- low-density a-InGaZnO₄ model with ρ = 5.24 g·cm⁻³, O atom (bonded to 2 In and 1 Ga; 3.78 Å from the defect) at interstitial H (charge -1; as H on metal; nearest metals Ga at 1.6 Å, In at 2.7 Å, Ga at 2.7 Å, Ga at 2.9 Å and Zn at 2.9 Å): HSE06 on r2SCAN geometries (remark: such values missed their lab check; a learned potential made the glass; usually not the lowest form at this charge) ¹⁷O C_Q 3.42 MHz